DFT-r2SCAN predicts that the asymmetric 41.0° grain boundary (1 -11 7)/(3 -3 1) (Σ57) in bcc Mo has a largest-hole radius (distance to nearest atomic nucleus) of 2.18 Å.